DFT results

## Ni (nickel) [Fm-3m, no. 225], calculated at 300 K
DFT-r2SCAN results
remark: metallic, and in good metals electrons carry most of the heat; the lattice part leaves out scattering by electrons, so may be too high
electronic contribution to the thermal conductivity (WF law, PBEsol, 300 K): 430 W m⁻¹ K⁻¹
phonon thermal conductivity (κ$_{ph}$): 40 W m⁻¹ K⁻¹
isotopically pure lattice thermal conductivity: 50 W m⁻¹ K⁻¹
κ$_{L}$ at 100 nm grain size: 31 W m⁻¹ K⁻¹
lattice thermal diffusivity (D$_{lat}$): 11 mm²/s
constant-volume heat capacity: 3.60 MJ/(m³ K)
anharmonic phonon line width in % of frequency (heat-capacity-weighted average): 0.59
lab value: thermal conductivity 92 W/(m K) (fcc, 293 K)

## titanium tantalum nitride (Ti$_{3}$TaN$_{4}$) [Pm-3m, no. 221], calculated at 300 K
DFT-r2SCAN results
remark: metallic, and in good metals electrons carry most of the heat; the lattice part leaves out scattering by electrons, so may be too high
electron thermal conductivity k$_{e}$ at 300 K (WF law): 31 W m⁻¹ K⁻¹
phonon thermal conductivity (κ$_{ph}$): 26 W m⁻¹ K⁻¹
isotopically pure lattice thermal conductivity: 30 W m⁻¹ K⁻¹
κ$_{L}$ at 100 nm grain size: 14 W m⁻¹ K⁻¹
lattice thermal diffusivity (D$_{lat}$): 8.1 mm²/s
constant-volume heat capacity: 3.20 MJ/(m³ K)
anharmonic phonon line width in % of frequency (heat-capacity-weighted average): 0.76

## HfTe$_{3}$ (hafnium tritelluride) [P2$_{1}$/m, no. 11], calculated at 300 K
r2SCAN+rVV10 results
remark: metallic, and in good metals electrons carry most of the heat; the lattice part leaves out scattering by electrons, so may be too high
κ$_{e}$ at 300 K (Wiedemann–Franz, r2SCAN): 6.1 W m⁻¹ K⁻¹
lattice thermal conductivity κ$_{L}$ in the a direction: 3.9 W m⁻¹ K⁻¹
lattice thermal conductivity along [010]: 6.4 W m⁻¹ K⁻¹
lattice thermal conductivity κ$_{l}$ in the c direction: 0.85 W m⁻¹ K⁻¹

## FeB-type HfSi [Pnma], at 300 K
DFT-r2SCAN results
remark: metallic, and in good metals electrons carry most of the heat; the lattice part leaves out scattering by electrons, so may be too high
electron thermal conductivity k$_{e}$ at 300 K (WF law): 41 W m⁻¹ K⁻¹
phonon thermal conductivity (κ$_{ph}$): 40 W m⁻¹ K⁻¹
isotopically pure lattice thermal conductivity: 48 W m⁻¹ K⁻¹
κ$_{L}$ at 100 nm grain size: 16 W m⁻¹ K⁻¹
lattice thermal diffusivity (D$_{lat}$): 18 mm²/s
constant-volume heat capacity: 2.16 MJ/(m³ K)
anharmonic phonon line width in % of frequency (heat-capacity-weighted average): 0.25

## MoNi3 [Pmmn], at 300 K
DFT-r2SCAN results
remark: metallic, and in good metals electrons carry most of the heat; the lattice part leaves out scattering by electrons, so may be too high
electron thermal conductivity k$_{e}$ at 300 K (WF law): 34 W m⁻¹ K⁻¹
phonon thermal conductivity (κ$_{ph}$): 18 W m⁻¹ K⁻¹
isotopically pure lattice thermal conductivity: 20 W m⁻¹ K⁻¹
κ$_{L}$ at 100 nm grain size: 14 W m⁻¹ K⁻¹
lattice thermal diffusivity (D$_{lat}$): 5.3 mm²/s
constant-volume heat capacity: 3.31 MJ/(m³ K)
anharmonic phonon line width in % of frequency (heat-capacity-weighted average): 0.57

## Nb$_{2}$O$_{3}$ (niobium sesquioxide) [C2/c, no. 15], calculated at 300 K
DFT-r2SCAN results
remark: metallic, and in good metals electrons carry most of the heat; the lattice part leaves out scattering by electrons, so may be too high
electron thermal conductivity k$_{e}$ at 300 K (WF law): 11 W m⁻¹ K⁻¹
phonon thermal conductivity (κ$_{ph}$): 24 W m⁻¹ K⁻¹
isotopically pure lattice thermal conductivity: 24 W m⁻¹ K⁻¹
κ$_{L}$ at 100 nm grain size: 13 W m⁻¹ K⁻¹
lattice thermal diffusivity (D$_{lat}$): 8.5 mm²/s
constant-volume heat capacity: 2.79 MJ/(m³ K)
anharmonic phonon line width in % of frequency (heat-capacity-weighted average): 0.67

## beta-molybdenum monoboride [Cmcm, no. 63], calculated at 300 K
DFT-r2SCAN results
remark: metallic, and in good metals electrons carry most of the heat; the lattice part leaves out scattering by electrons, so may be too high
electron thermal conductivity k$_{e}$ at 300 K (WF law): 58 W m⁻¹ K⁻¹
lattice thermal conductivity κ$_{L}$ in the a direction: 46 W m⁻¹ K⁻¹
lattice thermal conductivity along [010]: 38 W m⁻¹ K⁻¹
lattice thermal conductivity κ$_{l}$ in the c direction: 42 W m⁻¹ K⁻¹

## L10-ordered MnGa, calculated at 300 K
DFT-r2SCAN results
remark: metallic, and in good metals electrons carry most of the heat; the lattice part leaves out scattering by electrons, so may be too high
electronic contribution to the thermal conductivity (WF law, PBEsol, 300 K): 37 W m⁻¹ K⁻¹
lattice thermal conductivity κ$_{L}$ in the a direction: 16 W m⁻¹ K⁻¹
lattice thermal conductivity along [010]: 16 W m⁻¹ K⁻¹
lattice thermal conductivity κ$_{l}$ in the c direction: 14 W m⁻¹ K⁻¹

## intermetallic Nb$_{3}$Au$_{2}$ [I4/mmm, no. 139], calculated at 300 K
DFT-r2SCAN results
remark: metallic, and in good metals electrons carry most of the heat; the lattice part leaves out scattering by electrons, so may be too high
electron thermal conductivity k$_{e}$ at 300 K (WF law): 26 W m⁻¹ K⁻¹
lattice thermal conductivity κ$_{L}$ in the a direction: 7.1 W m⁻¹ K⁻¹
lattice thermal conductivity along [010]: 7.1 W m⁻¹ K⁻¹
lattice thermal conductivity κ$_{l}$ in the c direction: 4.1 W m⁻¹ K⁻¹

## intermetallic NbSn$_{2}$ [Fddd, no. 70], calculated at 300 K
DFT-r2SCAN results
remark: metallic, and in good metals electrons carry most of the heat; the lattice part leaves out scattering by electrons, so may be too high
electron thermal conductivity k$_{e}$ at 300 K (WF law): 5.6 W m⁻¹ K⁻¹
lattice thermal conductivity κ$_{L}$ in the a direction: 2.2 W m⁻¹ K⁻¹
lattice thermal conductivity along [010]: 2.5 W m⁻¹ K⁻¹
lattice thermal conductivity κ$_{l}$ in the c direction: 1.9 W m⁻¹ K⁻¹

## β-MoB2 [R-3m], at 300 K
DFT-r2SCAN results
remark: metallic, and in good metals electrons carry most of the heat; the lattice part leaves out scattering by electrons, so may be too high
electron thermal conductivity k$_{e}$ at 300 K (WF law): 74 W m⁻¹ K⁻¹
lattice thermal conductivity κ$_{L}$ in the a direction: 80 W m⁻¹ K⁻¹
lattice thermal conductivity along [010]: 80 W m⁻¹ K⁻¹
lattice thermal conductivity κ$_{l}$ in the c direction: 65 W m⁻¹ K⁻¹

## α-Zr$_{5}$Si$_{4}$, calculated at 300 K
DFT-r2SCAN results
remark: metallic, and in good metals electrons carry most of the heat; the lattice part leaves out scattering by electrons, so may be too high
electron thermal conductivity k$_{e}$ at 300 K (WF law): 8.9 W m⁻¹ K⁻¹
phonon thermal conductivity (κ$_{ph}$): 7.5 W m⁻¹ K⁻¹
isotopically pure lattice thermal conductivity: 7.6 W m⁻¹ K⁻¹
κ$_{L}$ at 100 nm grain size: 3.8 W m⁻¹ K⁻¹
lattice thermal diffusivity (D$_{lat}$): 3.7 mm²/s
constant-volume heat capacity: 2.00 MJ/(m³ K)
anharmonic phonon line width in % of frequency (heat-capacity-weighted average): 0.72

## Pt2Sn3 [P63/mmc], at 300 K
DFT-r2SCAN results
remark: metallic, and in good metals electrons carry most of the heat; the lattice part leaves out scattering by electrons, so may be too high
electron thermal conductivity k$_{e}$ at 300 K (WF law): 49 W m⁻¹ K⁻¹
lattice thermal conductivity κ$_{L}$ in the a direction: 1.6 W m⁻¹ K⁻¹
lattice thermal conductivity along [010]: 1.6 W m⁻¹ K⁻¹
lattice thermal conductivity κ$_{l}$ in the c direction: 1.1 W m⁻¹ K⁻¹

## delta-NbNi$_{3}$, calculated at 300 K
DFT-r2SCAN results
remark: metallic, and in good metals electrons carry most of the heat; the lattice part leaves out scattering by electrons, so may be too high
electron thermal conductivity k$_{e}$ at 300 K (WF law): 30 W m⁻¹ K⁻¹
lattice thermal conductivity κ$_{L}$ in the a direction: 14 W m⁻¹ K⁻¹
lattice thermal conductivity along [010]: 16 W m⁻¹ K⁻¹
lattice thermal conductivity κ$_{l}$ in the c direction: 13 W m⁻¹ K⁻¹

## MnP-type palladium monogermanide, calculated at 300 K
DFT-r2SCAN results
remark: metallic, and in good metals electrons carry most of the heat; the lattice part leaves out scattering by electrons, so may be too high
electron thermal conductivity k$_{e}$ at 300 K (WF law): 48 W m⁻¹ K⁻¹
lattice thermal conductivity κ$_{L}$ in the a direction: 3.9 W m⁻¹ K⁻¹
lattice thermal conductivity along [010]: 3.7 W m⁻¹ K⁻¹
lattice thermal conductivity κ$_{l}$ in the c direction: 3.9 W m⁻¹ K⁻¹

## intermetallic TaSn$_{2}$ [Fddd, no. 70], calculated at 300 K
DFT-r2SCAN results
remark: metallic, and in good metals electrons carry most of the heat; the lattice part leaves out scattering by electrons, so may be too high
electronic contribution to the thermal conductivity (WF law, PBEsol, 300 K): 14 W m⁻¹ K⁻¹
lattice thermal conductivity κ$_{L}$ in the a direction: 2.7 W m⁻¹ K⁻¹
lattice thermal conductivity along [010]: 2.8 W m⁻¹ K⁻¹
lattice thermal conductivity κ$_{l}$ in the c direction: 2.2 W m⁻¹ K⁻¹

## intermetallic FeIr$_{3}$ [Pm-3m, no. 221], calculated at 300 K
DFT-r2SCAN results
remark: metallic, and in good metals electrons carry most of the heat; the lattice part leaves out scattering by electrons, so may be too high
electronic contribution to the thermal conductivity (WF law, PBEsol, 300 K): 37 W m⁻¹ K⁻¹
phonon thermal conductivity (κ$_{ph}$): 8.5 W m⁻¹ K⁻¹
isotopically pure lattice thermal conductivity: 8.5 W m⁻¹ K⁻¹
κ$_{L}$ at 100 nm grain size: 5.9 W m⁻¹ K⁻¹
lattice thermal diffusivity (D$_{lat}$): 2.9 mm²/s
constant-volume heat capacity: 2.88 MJ/(m³ K)
anharmonic phonon line width in % of frequency (heat-capacity-weighted average): 1.5

## intermetallic CrAu$_{4}$ [I4/m, no. 87], calculated at 300 K
DFT-r2SCAN results
remark: metallic, and in good metals electrons carry most of the heat; the lattice part leaves out scattering by electrons, so may be too high
electronic contribution to the thermal conductivity (WF law, PBEsol, 300 K): 92 W m⁻¹ K⁻¹
phonon thermal conductivity (κ$_{ph}$): 1.7 W m⁻¹ K⁻¹
isotopically pure lattice thermal conductivity: 1.7 W m⁻¹ K⁻¹
κ$_{L}$ at 100 nm grain size: 1.4 W m⁻¹ K⁻¹
lattice thermal diffusivity (D$_{lat}$): 0.74 mm²/s
constant-volume heat capacity: 2.37 MJ/(m³ K)
anharmonic phonon line width in % of frequency (heat-capacity-weighted average): 3.6

## iridium germanide (IrGe) [Pnma, no. 62], calculated at 300 K
DFT-r2SCAN results
remark: metallic, and in good metals electrons carry most of the heat; the lattice part leaves out scattering by electrons, so may be too high
electron thermal conductivity k$_{e}$ at 300 K (WF law): 21 W m⁻¹ K⁻¹
phonon thermal conductivity (κ$_{ph}$): 4.2 W m⁻¹ K⁻¹
isotopically pure lattice thermal conductivity: 4.3 W m⁻¹ K⁻¹
κ$_{L}$ at 100 nm grain size: 2.8 W m⁻¹ K⁻¹
lattice thermal diffusivity (D$_{lat}$): 1.7 mm²/s
constant-volume heat capacity: 2.51 MJ/(m³ K)
anharmonic phonon line width in % of frequency (heat-capacity-weighted average): 2.6

## TiAl3-type TaPd$_{3}$, calculated at 300 K
DFT-r2SCAN results
remark: metallic, and in good metals electrons carry most of the heat; the lattice part leaves out scattering by electrons, so may be too high
electron thermal conductivity k$_{e}$ at 300 K (WF law): 74 W m⁻¹ K⁻¹
phonon thermal conductivity (κ$_{ph}$): 11 W m⁻¹ K⁻¹
isotopically pure lattice thermal conductivity: 11 W m⁻¹ K⁻¹
κ$_{L}$ at 100 nm grain size: 8.3 W m⁻¹ K⁻¹
lattice thermal diffusivity (D$_{lat}$): 4.1 mm²/s
constant-volume heat capacity: 2.61 MJ/(m³ K)
anharmonic phonon line width in % of frequency (heat-capacity-weighted average): 0.78

## Co4N [Pm-3m], at 300 K
DFT-r2SCAN results
remark: metallic, and in good metals electrons carry most of the heat; the lattice part leaves out scattering by electrons, so may be too high
electronic contribution to the thermal conductivity (WF law, PBEsol, 300 K): 16 W m⁻¹ K⁻¹
phonon thermal conductivity (κ$_{ph}$): 9.4 W m⁻¹ K⁻¹
isotopically pure lattice thermal conductivity: 9.4 W m⁻¹ K⁻¹
κ$_{L}$ at 100 nm grain size: 8.0 W m⁻¹ K⁻¹
lattice thermal diffusivity (D$_{lat}$): 2.7 mm²/s
constant-volume heat capacity: 3.44 MJ/(m³ K)
anharmonic phonon line width in % of frequency (heat-capacity-weighted average): 1.3

## yttrium nickel silicide (YNiSi) [Pnma, no. 62], calculated at 300 K
DFT-r2SCAN results
remark: metallic, and in good metals electrons carry most of the heat; the lattice part leaves out scattering by electrons, so may be too high
electron thermal conductivity k$_{e}$ at 300 K (WF law): 17 W m⁻¹ K⁻¹
lattice thermal conductivity κ$_{L}$ in the a direction: 3.6 W m⁻¹ K⁻¹
lattice thermal conductivity along [010]: 5.4 W m⁻¹ K⁻¹
lattice thermal conductivity κ$_{l}$ in the c direction: 4.1 W m⁻¹ K⁻¹

## delta-Ni$_{2}$Al$_{3}$, calculated at 300 K
DFT-r2SCAN results
remark: metallic, and in good metals electrons carry most of the heat; the lattice part leaves out scattering by electrons, so may be too high
electron thermal conductivity k$_{e}$ at 300 K (WF law): 150 W m⁻¹ K⁻¹
lattice thermal conductivity κ$_{L}$ in the a direction: 14 W m⁻¹ K⁻¹
lattice thermal conductivity along [010]: 14 W m⁻¹ K⁻¹
lattice thermal conductivity κ$_{l}$ in the c direction: 13 W m⁻¹ K⁻¹

## zirconium aluminum carbide (Zr$_{2}$Al$_{4}$C$_{5}$) [R-3m, no. 166], calculated at 300 K
DFT-r2SCAN results
remark: metallic, and in good metals electrons carry most of the heat; the lattice part leaves out scattering by electrons, so may be too high
electron thermal conductivity k$_{e}$ at 300 K (WF law): 13 W m⁻¹ K⁻¹
phonon thermal conductivity (κ$_{ph}$): 23 W m⁻¹ K⁻¹
isotopically pure lattice thermal conductivity: 24 W m⁻¹ K⁻¹
κ$_{L}$ at 100 nm grain size: 15 W m⁻¹ K⁻¹
lattice thermal diffusivity (D$_{lat}$): 9.4 mm²/s
constant-volume heat capacity: 2.40 MJ/(m³ K)
anharmonic phonon line width in % of frequency (heat-capacity-weighted average): 0.76

## gamma-TiCu [P4/nmm], at 300 K
DFT-r2SCAN results
remark: metallic, and in good metals electrons carry most of the heat; the lattice part leaves out scattering by electrons, so may be too high
electron thermal conductivity k$_{e}$ at 300 K (WF law): 39 W m⁻¹ K⁻¹
phonon thermal conductivity (κ$_{ph}$): 11 W m⁻¹ K⁻¹
isotopically pure lattice thermal conductivity: 11 W m⁻¹ K⁻¹
κ$_{L}$ at 100 nm grain size: 8.2 W m⁻¹ K⁻¹
lattice thermal diffusivity (D$_{lat}$): 4.0 mm²/s
constant-volume heat capacity: 2.72 MJ/(m³ K)
anharmonic phonon line width in % of frequency (heat-capacity-weighted average): 1.1

## 211 MAX phase Nb$_{2}$AlC, calculated at 300 K
DFT-r2SCAN results
remark: metallic, and in good metals electrons carry most of the heat; the lattice part leaves out scattering by electrons, so may be too high
electron thermal conductivity k$_{e}$ at 300 K (WF law): 45 W m⁻¹ K⁻¹
phonon thermal conductivity (κ$_{ph}$): 42 W m⁻¹ K⁻¹
isotopically pure lattice thermal conductivity: 42 W m⁻¹ K⁻¹
κ$_{L}$ at 100 nm grain size: 24 W m⁻¹ K⁻¹
lattice thermal diffusivity (D$_{lat}$): 18 mm²/s
constant-volume heat capacity: 2.30 MJ/(m³ K)
anharmonic phonon line width in % of frequency (heat-capacity-weighted average): 0.26
lab value: thermal conductivity 10 W/(m K) (298 K, lattice part, Wiedemann-Franz electronic part subtracted)

## Ti$_{2}$ZnN MAX phase, calculated at 300 K
DFT-r2SCAN results
remark: metallic, and in good metals electrons carry most of the heat; the lattice part leaves out scattering by electrons, so may be too high
electron thermal conductivity k$_{e}$ at 300 K (WF law): 21 W m⁻¹ K⁻¹
lattice thermal conductivity κ$_{L}$ in the a direction: 9.8 W m⁻¹ K⁻¹
lattice thermal conductivity along [010]: 9.8 W m⁻¹ K⁻¹
lattice thermal conductivity κ$_{l}$ in the c direction: 7.9 W m⁻¹ K⁻¹

## AlB2-type ScB2 [P6/mmm], at 300 K
DFT-r2SCAN results
remark: metallic, and in good metals electrons carry most of the heat; the lattice part leaves out scattering by electrons, so may be too high
electron thermal conductivity k$_{e}$ at 300 K (WF law): 84 W m⁻¹ K⁻¹
phonon thermal conductivity (κ$_{ph}$): 76 W m⁻¹ K⁻¹
isotopically pure lattice thermal conductivity: 86 W m⁻¹ K⁻¹
κ$_{L}$ at 100 nm grain size: 32 W m⁻¹ K⁻¹
lattice thermal diffusivity (D$_{lat}$): 29 mm²/s
constant-volume heat capacity: 2.65 MJ/(m³ K)
anharmonic phonon line width in % of frequency (heat-capacity-weighted average): 0.45

## intermetallic Pd$_{2}$Sn [Pnma, no. 62], calculated at 300 K
DFT-r2SCAN results
remark: metallic, and in good metals electrons carry most of the heat; the lattice part leaves out scattering by electrons, so may be too high
electron thermal conductivity k$_{e}$ at 300 K (WF law): 38 W m⁻¹ K⁻¹
phonon thermal conductivity (κ$_{ph}$): 1.0 W m⁻¹ K⁻¹
isotopically pure lattice thermal conductivity: 1.0 W m⁻¹ K⁻¹
κ$_{L}$ at 100 nm grain size: 0.92 W m⁻¹ K⁻¹
lattice thermal diffusivity (D$_{lat}$): 0.42 mm²/s
constant-volume heat capacity: 2.39 MJ/(m³ K)
anharmonic phonon line width in % of frequency (heat-capacity-weighted average): 5.8

## bismuth selenide (Bi$_{3}$Se$_{4}$) [R-3m, no. 166], calculated at 300 K
r2SCAN+rVV10 results
remark: metallic, and in good metals electrons carry most of the heat; the lattice part leaves out scattering by electrons, so may be too high
electronic thermal conductivity at 300 K from the Wiedemann–Franz law (PBEsol+SOC): 8.2 W m⁻¹ K⁻¹
phonon thermal conductivity (κ$_{ph}$): 1.1 W m⁻¹ K⁻¹
isotopically pure lattice thermal conductivity: 1.1 W m⁻¹ K⁻¹
κ$_{L}$ at 100 nm grain size: 0.98 W m⁻¹ K⁻¹
lattice thermal diffusivity (D$_{lat}$): 0.80 mm²/s
constant-volume heat capacity: 1.40 MJ/(m³ K)
anharmonic phonon line width in % of frequency (heat-capacity-weighted average): 5.8

## D019 MoRh$_{3}$, calculated at 300 K
DFT-r2SCAN results
remark: metallic, and in good metals electrons carry most of the heat; the lattice part leaves out scattering by electrons, so may be too high
electron thermal conductivity k$_{e}$ at 300 K (WF law): 37 W m⁻¹ K⁻¹
lattice thermal conductivity κ$_{L}$ in the a direction: 15 W m⁻¹ K⁻¹
lattice thermal conductivity along [010]: 15 W m⁻¹ K⁻¹
lattice thermal conductivity κ$_{l}$ in the c direction: 25 W m⁻¹ K⁻¹

## gallium titanium oxide (Ga$_{2}$Ti$_{7}$O$_{6}$) [C2/m, no. 12], calculated at 300 K
DFT-r2SCAN results
remark: metallic, and in good metals electrons carry most of the heat; the lattice part leaves out scattering by electrons, so may be too high
electron thermal conductivity k$_{e}$ at 300 K (WF law): 6.8 W m⁻¹ K⁻¹
lattice thermal conductivity κ$_{L}$ in the a direction: 9.3 W m⁻¹ K⁻¹
lattice thermal conductivity along [010]: 14 W m⁻¹ K⁻¹
lattice thermal conductivity κ$_{l}$ in the c direction: 9.4 W m⁻¹ K⁻¹